Computed values

Task: estimate the r2SCAN+rVV10 result for one HCl molecule on free-standing monolayer h-BN with a 13-atom hole (the three rings about one B) whose 9 rim atoms each carry one H (in its physisorption well).
Answer: greatest distance by which a membrane atom is displaced 0.25 Å and total magnetic moment 0.00 Bohr magnetons